Calculated properties

compound; system; method; remark; Rh-O bond length in the transition state (breaking bond) [Å]; magnitude of the imaginary frequency at the transition state in the rigid-slab approximation [cm-1]; net Bader charge on the adsorbate in the activated complex [e]; ZPVE correction to the forward barrier height [eV]
surface reaction Rh(acac)3(ads) → Rh(acac)2(ads) + acac(ads) on Rh(111) at an initial B coverage of 23.5 nm⁻²; 1.57 nm² cell, acac: acetylacetonate; rev-vdW-DF2; "the layer has a lower arrangement that the search missed; the surface itself rearranges; the search may have missed a lower arrangement of the layer; DFT didn't follow the whole path"; 2.57; 69; -0.66; -0.07